Relaxed structures from a DFT study of the etch step *Zn + *SH + HF(g) + NH3(g) → *Zn-F + H2S(g) + NH3(g) (HF turning SH into H2S, with NH3 as the proton's relay) on zinc-blende ZnS(110), with one H2S for each top Zn, a third of them split into SH and H

They can include metastable forms and reference structures, such as a clean host or a free molecule. Learned potentials proposed many of the starting structures, and made any amorphous part.

A slab (FH16NS36Zn30), relaxed in r2SCAN+rVV10 with the first 24 atoms held:
84
Lattice="11.3905 0 0 0 10.7391 0 0 0 25" pbc="T T F"
S 1.895 3.932 6.009
S 5.694 3.935 6.002
S 9.492 3.94 6
S 1.895 9.301 6.009
S 5.688 9.309 6
S 9.487 9.304 6.002
Zn 0.001 4.998 6.58
Zn 3.793 4.993 6.576
Zn 7.592 4.996 6.572
Zn 3.789 10.368 6.58
Zn 7.589 10.366 6.572
Zn 11.387 10.363 6.576
Zn 5.689 2.686 7.943
Zn 9.492 2.686 7.937
Zn 5.689 8.055 7.937
Zn 9.491 8.056 7.943
Zn 1.89 2.691 7.958
Zn 1.901 8.06 7.958
S 3.791 1.343 8.073
S 7.591 1.341 8.067
S 11.386 1.336 8.069
S -0.001 6.712 8.073
S 3.794 6.706 8.069
S 7.59 6.71 8.067
S 1.894 3.992 9.94
S 5.701 4.016 9.896
S 9.496 3.991 9.921
S 1.879 9.389 9.907
S 5.689 9.371 9.912
S 9.492 9.364 9.919
Zn 11.362 0.009 9.996
Zn 3.781 5.349 9.98
Zn -0.001 5.352 9.985
Zn 7.616 5.353 9.962
Zn 3.796 10.718 9.971
Zn 7.597 10.718 9.976
Zn 5.7 2.616 11.729
S 3.782 1.349 11.832
S 7.59 6.73 11.816
Zn 1.886 8.004 11.751
S 7.604 1.312 11.874
S 11.381 1.337 11.884
Zn 1.877 2.732 11.917
Zn 9.485 2.714 11.878
S 0.003 6.664 11.898
S 3.794 6.713 11.855
Zn 5.689 8.099 11.862
Zn 9.522 8.074 11.861
S 5.625 4.157 13.556
Zn 7.704 5.339 13.627
S 1.949 9.545 13.581
Zn 4.016 0.084 13.747
Zn 11.356 5.152 13.699
Zn 7.686 10.558 13.67
Zn 11.22 0.023 13.797
S 9.428 3.916 13.843
Zn 3.538 5.416 13.772
S 9.531 9.221 13.839
S 5.748 9.324 13.812
S 1.865 3.898 13.894
H 5.534 3.306 14.604
H 2.05 8.665 14.6
H 4.439 7.684 15.002
H 6.93 7.803 14.997
H 8.405 2.29 15.129
H 10.757 7.644 15.244
H 3.154 2.199 15.4
H 6.542 1.658 15.59
H 0.937 1.817 15.641
S 7.501 6.726 15.633
S 7.813 1.193 15.703
S 4.147 1.326 15.678
S 3.734 6.737 15.673
H 1.178 6.915 15.701
S 11.188 1.123 15.808
S 11.279 6.494 15.759
H 6.271 6.261 15.977
H 0.301 10.403 16.747
H 3.486 10.352 16.826
H 3.444 8.636 16.874
F 0.552 9.541 17.252
H 2.123 9.526 17.419
N 3.171 9.506 17.364
H 3.583 9.521 18.291

A slab (FH16NS36Zn30), relaxed in r2SCAN+rVV10 with the first 24 atoms held:
84
Lattice="11.3905 0 0 0 10.7391 0 0 0 25" pbc="T T F"
S 1.895 3.932 6.009
S 5.694 3.935 6.002
S 9.492 3.94 6
S 1.895 9.301 6.009
S 5.688 9.309 6
S 9.487 9.304 6.002
Zn 0.001 4.998 6.58
Zn 3.793 4.993 6.576
Zn 7.592 4.996 6.572
Zn 3.789 10.368 6.58
Zn 7.589 10.366 6.572
Zn 11.387 10.363 6.576
Zn 5.689 2.686 7.943
Zn 9.492 2.686 7.937
Zn 5.689 8.055 7.937
Zn 9.491 8.056 7.943
Zn 1.89 2.691 7.958
Zn 1.901 8.06 7.958
S 3.791 1.343 8.073
S 7.591 1.341 8.067
S 11.386 1.336 8.069
S -0.001 6.712 8.073
S 3.794 6.706 8.069
S 7.59 6.71 8.067
S 1.895 3.998 9.931
S 5.701 4.017 9.895
S 9.493 4 9.917
S 1.882 9.385 9.911
S 5.691 9.362 9.917
S 9.488 9.358 9.925
Zn 3.785 5.352 9.983
Zn 7.612 5.365 9.973
Zn 11.389 5.357 9.987
Zn 3.801 10.714 9.974
Zn 7.594 10.713 9.97
Zn 11.361 10.735 9.981
Zn 5.689 2.605 11.72
S 3.783 1.324 11.849
S 7.593 6.725 11.842
Zn 1.899 7.998 11.758
S 7.6 1.312 11.864
S 11.377 1.352 11.851
Zn 1.895 2.724 11.891
Zn 9.472 2.714 11.861
S 3.8 6.705 11.864
S 11.385 6.69 11.887
Zn 5.689 8.102 11.884
Zn 9.506 8.093 11.891
S 5.632 4.122 13.553
S 1.975 9.537 13.584
Zn 7.648 10.537 13.64
Zn 11.373 5.202 13.676
Zn 7.677 5.352 13.68
Zn 11.281 10.678 13.678
Zn 4.05 0.097 13.814
S 9.442 3.936 13.824
Zn 3.566 5.405 13.777
S 5.739 9.295 13.841
S 1.856 3.9 13.853
S 9.533 9.259 13.867
H 5.502 3.255 14.589
H 1.912 8.735 14.664
H 6.95 7.815 15.012
H 8.2 2.326 15.081
H 10.712 2.39 15.198
H 3.223 2.306 15.308
H 10.986 7.645 15.538
S 0.117 1.371 15.629
S 7.738 1.192 15.686
S 4.135 1.386 15.697
H 6.42 1.573 15.673
S 3.743 6.606 15.738
S 7.429 6.702 15.665
S 11.36 6.373 15.814
H 1.303 6.671 15.822
H 6.134 6.332 15.916
H 10.53 0.743 16.305
H 3.382 5.568 16.515
F 0.468 9.42 16.515
H 1.439 9.465 16.953
H 3.257 8.727 17.097
H 3.176 10.378 17.069
N 2.729 9.532 17.432
H 2.783 9.548 18.443

A slab (FH16NS36Zn30), relaxed in r2SCAN+rVV10 with the first 24 atoms held:
84
Lattice="11.3905 0 0 0 10.7391 0 0 0 25" pbc="T T F"
S 1.895 3.932 6.009
S 5.694 3.935 6.002
S 9.492 3.94 6
S 1.895 9.301 6.009
S 5.688 9.309 6
S 9.487 9.304 6.002
Zn 0.001 4.998 6.58
Zn 3.793 4.993 6.576
Zn 7.592 4.996 6.572
Zn 3.789 10.368 6.58
Zn 7.589 10.366 6.572
Zn 11.387 10.363 6.576
Zn 5.689 2.686 7.943
Zn 9.492 2.686 7.937
Zn 5.689 8.055 7.937
Zn 9.491 8.056 7.943
Zn 1.89 2.691 7.958
Zn 1.901 8.06 7.958
S 3.791 1.343 8.073
S 7.591 1.341 8.067
S 11.386 1.336 8.069
S -0.001 6.712 8.073
S 3.794 6.706 8.069
S 7.59 6.71 8.067
S 1.897 4.002 9.924
S 5.701 4.015 9.9
S 9.49 4.001 9.914
S 1.883 9.384 9.913
S 5.692 9.361 9.919
S 9.487 9.358 9.924
Zn 3.789 5.356 9.985
Zn 7.61 5.367 9.975
Zn 11.387 5.355 9.983
Zn 3.803 10.714 9.978
Zn 7.593 10.713 9.97
Zn 11.361 10.732 9.979
Zn 5.688 2.6 11.724
S 11.375 1.354 11.842
S 7.594 6.723 11.849
Zn 1.893 7.995 11.76
S 3.782 1.321 11.86
S 7.6 1.308 11.865
Zn 1.894 2.719 11.873
Zn 9.468 2.716 11.855
S 3.805 6.717 11.862
S 11.382 6.687 11.882
Zn 5.697 8.113 11.894
Zn 9.507 8.093 11.889
S 5.633 4.125 13.555
S 1.96 9.536 13.583
Zn 11.365 5.188 13.664
Zn 7.699 5.331 13.675
Zn 7.659 10.543 13.652
Zn 11.274 10.703 13.686
Zn 4.03 0.089 13.825
S 1.877 3.927 13.817
S 9.452 3.908 13.83
Zn 3.593 5.432 13.781
S 5.741 9.31 13.852
S 9.542 9.259 13.866
H 5.475 3.283 14.605
H 1.878 8.761 14.682
H 0.723 2.452 15.001
H 6.982 7.805 15.014
H 8.433 2.289 15.093
H 10.9 7.61 15.462
S 0.084 1.404 15.621
H 6.568 1.723 15.565
S 7.817 1.211 15.684
S 4.027 1.386 15.723
S 7.442 6.687 15.665
S 11.325 6.367 15.793
S 3.744 6.604 15.753
H 1.253 6.715 15.809
H 6.141 6.33 15.909
H 1.253 0.871 16.026
H 4.856 0.54 16.362
H 3.382 5.547 16.505
F 0.573 9.329 16.557
H 1.475 9.335 17.062
H 3.329 8.615 17.238
H 3.22 10.256 17.363
N 2.785 9.378 17.638
H 2.813 9.303 18.647

A slab (FH11S35Zn30), relaxed in r2SCAN+rVV10 with the first 24 atoms held:
77
Lattice="11.3905 0 0 0 10.7391 0 0 0 25" pbc="T T F"
S 1.895 3.932 6.009
S 5.694 3.935 6.002
S 9.492 3.94 6
S 1.895 9.301 6.009
S 5.688 9.309 6
S 9.487 9.304 6.002
Zn 0.001 4.998 6.58
Zn 3.793 4.993 6.576
Zn 7.592 4.996 6.572
Zn 3.789 10.368 6.58
Zn 7.589 10.366 6.572
Zn 11.387 10.363 6.576
Zn 5.689 2.686 7.943
Zn 9.492 2.686 7.937
Zn 5.689 8.055 7.937
Zn 9.491 8.056 7.943
Zn 1.89 2.691 7.958
Zn 1.901 8.06 7.958
S 3.791 1.343 8.073
S 7.591 1.341 8.067
S 11.386 1.336 8.069
S -0.001 6.712 8.073
S 3.794 6.706 8.069
S 7.59 6.71 8.067
S 1.889 4.005 9.924
S 5.706 4.024 9.89
S 9.501 3.996 9.924
S 1.879 9.383 9.918
S 5.694 9.358 9.912
S 9.484 9.353 9.934
Zn 3.782 5.352 9.981
Zn 7.623 5.361 9.972
Zn 11.388 5.371 9.997
Zn 3.8 10.706 9.96
Zn 7.593 10.717 9.979
Zn 11.356 10.73 9.978
Zn 5.696 2.621 11.718
S 3.78 1.35 11.803
S 11.378 1.352 11.844
Zn 1.907 8.016 11.78
Zn 5.697 8.057 11.848
S 7.595 1.306 11.879
Zn 1.886 2.74 11.884
Zn 9.464 2.715 11.875
S 0.003 6.697 11.909
S 3.789 6.697 11.86
S 7.606 6.696 11.86
Zn 9.506 8.088 11.901
S 5.588 4.116 13.562
S 2.002 9.586 13.637
Zn 4.117 0.063 13.678
Zn 11.357 5.172 13.69
Zn 7.652 5.305 13.7
Zn 7.642 10.565 13.699
Zn 11.269 10.718 13.685
S 1.858 3.901 13.849
Zn 3.546 5.442 13.823
S 5.761 9.25 13.797
S 9.433 3.91 13.852
S 9.54 9.278 13.877
H 5.441 3.228 14.568
H 2.086 8.724 14.677
H 6.898 7.758 15.034
F 4.525 1.32 15.063
H 1 2.223 15.128
H 10.454 2.228 15.228
H 7.729 2.314 15.183
H 4.25 7.74 15.169
H 10.84 7.653 15.207
H 5.974 1.263 15.461
S 0.045 1.375 15.647
S 7.37 1.128 15.723
S 3.614 6.686 15.726
S 7.383 6.654 15.694
H 1.242 6.849 15.715
S 11.306 6.498 15.756
H 6.105 6.261 15.971

A slab (FH11S35Zn30), relaxed in r2SCAN+rVV10 with the first 24 atoms held:
77
Lattice="11.3905 0 0 0 10.7391 0 0 0 25" pbc="T T F"
S 1.895 3.932 6.009
S 5.694 3.935 6.002
S 9.492 3.94 6
S 1.895 9.301 6.009
S 5.688 9.309 6
S 9.487 9.304 6.002
Zn 0.001 4.998 6.58
Zn 3.793 4.993 6.576
Zn 7.592 4.996 6.572
Zn 3.789 10.368 6.58
Zn 7.589 10.366 6.572
Zn 11.387 10.363 6.576
Zn 5.689 2.686 7.943
Zn 9.492 2.686 7.937
Zn 5.689 8.055 7.937
Zn 9.491 8.056 7.943
Zn 1.89 2.691 7.958
Zn 1.901 8.06 7.958
S 3.791 1.343 8.073
S 7.591 1.341 8.067
S 11.386 1.336 8.069
S -0.001 6.712 8.073
S 3.794 6.706 8.069
S 7.59 6.71 8.067
S 1.883 3.999 9.931
S 5.702 4.018 9.9
S 9.501 3.991 9.919
S 1.886 9.386 9.918
S 5.692 9.362 9.907
S 9.488 9.36 9.929
Zn 3.778 5.345 9.979
Zn 7.624 5.353 9.965
Zn 11.381 5.371 9.998
Zn 3.804 10.714 9.96
Zn 7.595 10.719 9.983
Zn 11.36 10.733 9.979
Zn 5.724 2.622 11.738
S 3.788 1.361 11.818
S 7.618 6.707 11.834
Zn 1.899 7.996 11.761
Zn 5.701 8.037 11.825
S 7.603 1.302 11.88
S 11.381 1.344 11.853
Zn 1.875 2.744 11.899
Zn 9.467 2.718 11.879
S 3.787 6.684 11.863
S 11.38 6.705 11.903
Zn 9.497 8.115 11.908
Zn 4.043 10.644 13.549
S 5.628 4.144 13.572
S 1.937 9.552 13.64
Zn 11.361 5.175 13.68
Zn 7.692 5.319 13.668
Zn 11.2 10.735 13.709
S 9.452 3.917 13.839
Zn 3.552 5.442 13.842
S 5.755 9.227 13.773
Zn 7.599 10.646 13.785
S 1.864 3.903 13.864
S 9.482 9.291 13.892
H 5.682 3.339 14.65
H 2.101 8.678 14.663
H 6.882 7.75 15.028
F 4.402 1.139 15.154
H 0.892 2.248 15.155
H 10.332 2.215 15.244
H 4.283 7.737 15.167
H 10.813 7.659 15.198
H 5.446 1.19 15.36
S 7.198 1.299 15.625
S 11.338 1.388 15.663
S 11.292 6.509 15.748
S 3.602 6.712 15.726
S 7.431 6.67 15.676
H 1.222 6.878 15.71
H 6.188 6.222 15.997
H 7.144 0.302 16.525

A slab (FH11S35Zn30), relaxed in r2SCAN+rVV10 with the first 24 atoms held:
77
Lattice="11.3905 0 0 0 10.7391 0 0 0 25" pbc="T T F"
S 1.895 3.932 6.009
S 5.694 3.935 6.002
S 9.492 3.94 6
S 1.895 9.301 6.009
S 5.688 9.309 6
S 9.487 9.304 6.002
Zn 0.001 4.998 6.58
Zn 3.793 4.993 6.576
Zn 7.592 4.996 6.572
Zn 3.789 10.368 6.58
Zn 7.589 10.366 6.572
Zn 11.387 10.363 6.576
Zn 5.689 2.686 7.943
Zn 9.492 2.686 7.937
Zn 5.689 8.055 7.937
Zn 9.491 8.056 7.943
Zn 1.89 2.691 7.958
Zn 1.901 8.06 7.958
S 3.791 1.343 8.073
S 7.591 1.341 8.067
S 11.386 1.336 8.069
S -0.001 6.712 8.073
S 3.794 6.706 8.069
S 7.59 6.71 8.067
S 1.892 3.996 9.929
S 5.71 4.008 9.906
S 9.482 3.991 9.916
S 1.884 9.387 9.9
S 5.691 9.372 9.922
S 9.491 9.366 9.923
Zn 11.363 0.007 10.001
Zn 3.794 5.337 9.974
Zn 11.375 5.339 9.971
Zn 7.611 5.375 9.983
Zn 3.799 10.721 9.97
Zn 7.597 10.717 9.971
Zn 5.704 2.61 11.744
Zn 1.895 7.91 11.673
S 3.768 1.362 11.838
S 3.833 6.691 11.847
S 7.611 1.324 11.862
S 11.385 1.331 11.896
Zn 9.497 2.719 11.871
Zn 1.859 2.757 11.916
S 7.593 6.748 11.85
S 11.361 6.662 11.865
Zn 5.693 8.123 11.898
Zn 9.52 8.109 11.891
S 1.894 9.375 13.518
S 5.63 4.129 13.585
Zn 3.873 10.627 13.575
Zn 0.003 5.194 13.688
Zn 7.687 5.344 13.661
Zn 7.669 10.606 13.675
Zn 11.274 0.027 13.829
S 9.455 3.946 13.824
Zn 3.544 5.473 13.821
S 1.881 3.936 13.862
S 9.527 9.284 13.865
S 5.727 9.379 13.851
H 2.118 8.54 14.563
H 5.637 3.33 14.669
H 8.518 2.371 15.002
H 6.939 7.792 15.05
H 10.842 7.68 15.207
H 4.291 7.768 15.189
F 3.306 0.93 15.259
H 0.418 2.313 15.317
H 2.285 0.989 15.46
S 7.805 1.362 15.633
S 3.643 6.712 15.726
S 7.406 6.674 15.682
H 1.228 6.874 15.75
S 0.484 1.054 15.792
S 11.296 6.519 15.753
H 6.125 6.288 15.952
H 8.932 0.837 16.157

A slab (FH11S35Zn30), relaxed in r2SCAN+rVV10 with the first 24 atoms held:
77
Lattice="11.3905 0 0 0 10.7391 0 0 0 25" pbc="T T F"
S 1.895 3.932 6.009
S 5.694 3.935 6.002
S 9.492 3.94 6
S 1.895 9.301 6.009
S 5.688 9.309 6
S 9.487 9.304 6.002
Zn 0.001 4.998 6.58
Zn 3.793 4.993 6.576
Zn 7.592 4.996 6.572
Zn 3.789 10.368 6.58
Zn 7.589 10.366 6.572
Zn 11.387 10.363 6.576
Zn 5.69 2.686 7.943
Zn 9.492 2.686 7.937
Zn 5.688 8.055 7.937
Zn 9.491 8.056 7.943
Zn 1.89 2.691 7.958
Zn 1.901 8.06 7.958
S 3.791 1.343 8.074
S 7.591 1.341 8.067
S 11.386 1.336 8.069
S -0.001 6.712 8.073
S 3.794 6.706 8.069
S 7.59 6.71 8.067
S 1.889 4.007 9.922
S 5.708 4.024 9.89
S 9.5 3.995 9.925
S 1.879 9.383 9.916
S 5.693 9.356 9.914
S 9.482 9.354 9.934
Zn 3.785 5.352 9.98
Zn 7.624 5.363 9.974
Zn 11.386 5.371 9.996
Zn 3.802 10.706 9.961
Zn 7.591 10.718 9.98
Zn 11.355 10.729 9.976
Zn 5.696 2.623 11.721
S 3.781 1.35 11.804
S 11.377 1.357 11.839
Zn 1.909 8.013 11.774
S 7.594 1.306 11.881
Zn 1.888 2.737 11.877
Zn 9.46 2.722 11.884
S 0.001 6.699 11.906
S 3.791 6.694 11.863
S 7.608 6.696 11.863
Zn 5.697 8.057 11.852
Zn 9.507 8.09 11.902
S 5.59 4.117 13.567
S 2.005 9.583 13.629
Zn 4.119 0.073 13.688
Zn 11.334 5.171 13.683
Zn 7.674 5.286 13.691
Zn 7.645 10.564 13.7
Zn 11.273 10.728 13.676
S 1.847 3.911 13.838
Zn 3.55 5.443 13.83
S 5.761 9.254 13.8
S 9.438 3.884 13.871
S 9.549 9.284 13.878
H 5.449 3.222 14.569
H 2.09 8.708 14.659
H 0.842 2.416 15.014
H 6.894 7.75 15.026
F 4.495 1.32 15.077
H 7.811 2.291 15.227
H 10.816 7.649 15.195
H 4.258 7.739 15.171
H 6.023 1.29 15.481
S 0.062 1.436 15.625
S 7.395 1.11 15.739
S 3.602 6.697 15.726
S 7.4 6.655 15.685
H 1.224 6.859 15.7
S 11.291 6.5 15.751
H 6.135 6.245 15.979
H 1.143 0.828 16.149

A slab (FH11S35Zn30), relaxed in r2SCAN+rVV10 with the first 24 atoms held:
77
Lattice="11.3905 0 0 0 10.7391 0 0 0 25" pbc="T T F"
S 1.895 3.932 6.009
S 5.694 3.935 6.002
S 9.492 3.94 6
S 1.895 9.301 6.009
S 5.688 9.309 6
S 9.487 9.304 6.002
Zn 0.001 4.998 6.58
Zn 3.793 4.993 6.576
Zn 7.592 4.996 6.572
Zn 3.789 10.368 6.58
Zn 7.589 10.366 6.572
Zn 11.387 10.363 6.576
Zn 5.689 2.686 7.943
Zn 9.492 2.686 7.937
Zn 5.689 8.055 7.937
Zn 9.491 8.056 7.943
Zn 1.89 2.691 7.958
Zn 1.901 8.06 7.958
S 3.791 1.343 8.073
S 7.591 1.341 8.067
S 11.386 1.336 8.069
S -0.001 6.712 8.073
S 3.794 6.706 8.069
S 7.59 6.71 8.067
S 1.887 4.007 9.921
S 5.717 4.022 9.895
S 9.496 3.988 9.929
S 1.874 9.383 9.906
S 5.693 9.361 9.91
S 9.486 9.358 9.944
Zn 11.356 0 9.986
Zn 3.791 5.337 9.967
Zn 7.631 5.372 9.981
Zn 11.377 5.364 9.996
Zn 3.798 10.707 9.961
Zn 7.594 10.717 9.976
Zn 5.686 2.617 11.725
Zn 1.893 7.948 11.713
S 3.777 1.343 11.81
S 3.801 6.681 11.839
Zn 5.693 8.058 11.844
S 7.594 1.319 11.869
S -0.001 1.37 11.851
Zn 9.467 2.73 11.903
Zn 1.899 2.762 11.895
S 7.617 6.72 11.867
S 11.365 6.678 11.914
Zn 9.52 8.121 11.935
S 5.573 4.136 13.559
S 1.996 9.473 13.552
Zn 4.038 0.008 13.67
Zn 11.327 5.135 13.702
Zn 7.669 5.298 13.683
Zn 7.624 10.581 13.664
Zn 11.354 10.738 13.678
Zn 3.501 5.451 13.808
S 5.754 9.265 13.789
S 1.842 3.901 13.862
S 9.411 3.878 13.893
S 9.563 9.364 13.911
H 5.45 3.3 14.606
H 2.097 8.622 14.601
H 6.879 7.764 15.015
F 4.057 1.158 15.168
H 7.563 2.348 15.238
H 4.255 7.747 15.157
H 10.821 7.656 15.191
H 1.982 1.308 15.469
H 5.868 1.266 15.53
S 7.224 1.137 15.732
S 0.636 1.296 15.677
S 3.593 6.707 15.708
S 7.379 6.668 15.679
H 1.213 6.852 15.705
S 11.277 6.506 15.757
H 6.109 6.264 15.962
H 0.687 0.195 16.454

A slab (FH11S35Zn30), relaxed in r2SCAN+rVV10 with the first 24 atoms held:
77
Lattice="11.3905 0 0 0 10.7391 0 0 0 25" pbc="T T F"
S 1.895 3.932 6.009
S 5.694 3.935 6.002
S 9.492 3.94 6
S 1.895 9.301 6.009
S 5.688 9.309 6
S 9.487 9.304 6.002
Zn 0.001 4.998 6.58
Zn 3.793 4.993 6.576
Zn 7.592 4.996 6.572
Zn 3.789 10.368 6.58
Zn 7.589 10.366 6.572
Zn 11.387 10.363 6.576
Zn 5.689 2.686 7.943
Zn 9.492 2.686 7.937
Zn 5.689 8.055 7.937
Zn 9.491 8.056 7.943
Zn 1.89 2.691 7.958
Zn 1.901 8.06 7.958
S 3.791 1.343 8.073
S 7.591 1.341 8.067
S 11.386 1.336 8.069
S -0.001 6.712 8.073
S 3.794 6.706 8.069
S 7.59 6.71 8.067
S 1.884 4.001 9.924
S 5.71 4.016 9.895
S 9.485 3.99 9.915
S 1.903 9.391 9.912
S 5.679 9.364 9.92
S 9.485 9.353 9.935
Zn 3.817 0.017 10.006
Zn 3.791 5.324 9.962
Zn 7.61 5.369 9.964
Zn 11.37 5.353 9.984
Zn 7.585 10.712 9.973
Zn 11.365 10.719 9.974
Zn 1.892 7.954 11.716
S 0.007 1.342 11.839
Zn 5.743 2.68 11.777
Zn 9.475 2.678 11.848
S 7.577 6.728 11.83
S 7.594 1.296 11.871
S 3.825 1.395 11.877
Zn 1.899 2.738 11.883
S 3.814 6.664 11.853
S 11.367 6.664 11.899
Zn 5.684 8.107 11.887
Zn 9.498 8.085 11.905
F 5.956 4.016 13.23
Zn 7.545 5.165 13.503
S 1.951 9.49 13.537
Zn 11.289 5.116 13.675
Zn 7.608 10.568 13.689
Zn 11.281 10.705 13.673
Zn 3.994 0.094 13.798
S 9.373 3.865 13.807
Zn 3.259 5.567 13.776
S 5.704 9.305 13.84
S 1.813 3.87 13.868
S 9.518 9.293 13.878
H 2.021 8.664 14.603
H 6.797 7.533 15.007
H 8.195 2.338 15.086
H 10.659 7.602 15.157
H 4.197 7.733 15.168
H 6.313 1.725 15.51
S 7.138 6.339 15.579
S 0.218 1.269 15.681
H 1.633 1.31 15.68
S 7.582 1.262 15.675
S 3.754 1.377 15.669
S 11.149 6.467 15.74
S 3.546 6.676 15.706
H 1.058 6.877 15.733
H 5.812 6.045 15.763
H 0.184 0.196 16.496
H 4.006 0.36 16.515

A slab (FH16NS36Zn30), relaxed in r2SCAN+rVV10 with the first 24 atoms held:
84
Lattice="11.3905 0 0 0 10.7391 0 0 0 25" pbc="T T F"
S 1.895 3.932 6.009
S 5.694 3.935 6.002
S 9.492 3.94 6
S 1.895 9.301 6.009
S 5.688 9.309 6
S 9.487 9.304 6.002
Zn 0.001 4.998 6.58
Zn 3.793 4.993 6.576
Zn 7.592 4.996 6.572
Zn 3.789 10.368 6.58
Zn 7.589 10.366 6.572
Zn 11.387 10.363 6.576
Zn 5.689 2.686 7.943
Zn 9.492 2.686 7.937
Zn 5.689 8.055 7.937
Zn 9.491 8.056 7.943
Zn 1.89 2.691 7.958
Zn 1.901 8.06 7.958
S 3.791 1.343 8.073
S 7.591 1.341 8.067
S 11.386 1.336 8.069
S -0.001 6.712 8.073
S 3.794 6.706 8.069
S 7.59 6.71 8.067
S 1.894 3.992 9.94
S 5.701 4.016 9.896
S 9.496 3.991 9.921
S 1.878 9.389 9.907
S 5.69 9.371 9.912
S 9.493 9.363 9.919
Zn 11.362 0.009 9.996
Zn 3.781 5.349 9.98
Zn -0.001 5.353 9.986
Zn 7.616 5.353 9.962
Zn 3.796 10.717 9.971
Zn 7.597 10.718 9.976
Zn 5.7 2.615 11.729
S 3.782 1.349 11.833
S 7.59 6.729 11.817
Zn 1.885 8.005 11.752
S 7.604 1.312 11.874
S 11.38 1.338 11.883
Zn 1.877 2.732 11.916
Zn 9.485 2.714 11.878
S 0.003 6.664 11.899
S 3.794 6.714 11.854
Zn 5.69 8.098 11.862
Zn 9.522 8.073 11.861
S 5.626 4.156 13.555
Zn 7.704 5.338 13.628
S 1.947 9.546 13.582
Zn 4.017 0.084 13.748
Zn 11.358 5.151 13.7
Zn 7.685 10.556 13.669
Zn 11.217 0.023 13.795
S 9.429 3.915 13.843
Zn 3.539 5.418 13.771
S 9.531 9.22 13.839
S 5.748 9.324 13.813
S 1.868 3.897 13.894
H 5.533 3.306 14.603
H 2.042 8.668 14.603
H 4.436 7.685 15.002
H 6.937 7.802 14.999
H 8.41 2.288 15.128
H 10.764 7.641 15.253
H 3.162 2.205 15.4
H 6.546 1.66 15.589
H 0.962 1.786 15.642
S 7.498 6.722 15.635
S 7.815 1.193 15.701
S 4.152 1.327 15.678
S 3.738 6.734 15.675
H 1.182 6.905 15.711
S 11.197 1.119 15.81
S 11.282 6.486 15.762
H 6.264 6.264 15.972
H 0.302 10.38 16.716
H 3.491 10.354 16.829
H 3.462 8.638 16.882
F 0.558 9.509 17.206
H 2.123 9.518 17.396
N 3.173 9.508 17.364
H 3.563 9.529 18.299

A slab (FH16NS36Zn30), relaxed in r2SCAN+rVV10 with the first 24 atoms held:
84
Lattice="11.3905 0 0 0 10.7391 0 0 0 25" pbc="T T F"
S 1.895 3.932 6.009
S 5.694 3.935 6.002
S 9.492 3.94 6
S 1.895 9.301 6.009
S 5.688 9.309 6
S 9.487 9.304 6.002
Zn 0.001 4.998 6.58
Zn 3.793 4.993 6.576
Zn 7.592 4.996 6.572
Zn 3.789 10.368 6.58
Zn 7.589 10.366 6.572
Zn 11.387 10.363 6.576
Zn 5.689 2.686 7.943
Zn 9.492 2.686 7.937
Zn 5.689 8.055 7.937
Zn 9.491 8.056 7.943
Zn 1.89 2.691 7.958
Zn 1.901 8.06 7.958
S 3.791 1.343 8.073
S 7.591 1.341 8.067
S 11.386 1.336 8.069
S -0.001 6.712 8.073
S 3.794 6.706 8.069
S 7.59 6.71 8.067
S 1.894 3.998 9.931
S 5.702 4.016 9.896
S 9.494 4.001 9.916
S 1.882 9.384 9.911
S 5.691 9.363 9.915
S 9.489 9.358 9.926
Zn 3.784 5.351 9.982
Zn 7.612 5.364 9.972
Zn 11.389 5.359 9.988
Zn 3.8 10.715 9.975
Zn 7.595 10.713 9.971
Zn 11.362 10.736 9.982
Zn 5.688 2.608 11.723
S 3.781 1.329 11.847
S 7.593 6.724 11.843
Zn 1.9 7.994 11.757
S 7.602 1.316 11.862
S 11.378 1.354 11.851
Zn 1.895 2.731 11.896
Zn 9.476 2.718 11.86
S 3.799 6.697 11.866
S 11.386 6.687 11.892
Zn 5.684 8.093 11.872
Zn 9.508 8.092 11.891
S 5.625 4.122 13.56
S 1.969 9.538 13.579
Zn 7.662 10.551 13.642
Zn 11.379 5.202 13.687
Zn 7.673 5.342 13.674
Zn 11.278 10.683 13.681
Zn 4.036 0.103 13.808
S 9.444 3.937 13.825
Zn 3.554 5.411 13.801
S 5.744 9.313 13.817
S 1.857 3.895 13.864
S 9.533 9.259 13.868
H 5.512 3.259 14.599
H 1.914 8.734 14.659
H 6.948 7.799 15.018
H 8.181 2.335 15.088
H 4.295 7.709 15.117
H 10.709 2.396 15.196
H 3.23 2.277 15.369
H 10.976 7.635 15.537
S 0.111 1.375 15.628
S 7.731 1.195 15.689
S 4.135 1.337 15.721
H 6.406 1.557 15.68
S 3.735 6.643 15.732
S 7.431 6.691 15.67
S 11.364 6.37 15.824
H 1.303 6.685 15.837
H 6.147 6.3 15.941
H 10.52 0.75 16.302
F 0.448 9.427 16.505
H 1.394 9.463 16.983
H 3.165 10.311 17.119
H 3.171 8.663 17.278
N 2.668 9.513 17.524
H 2.678 9.609 18.532
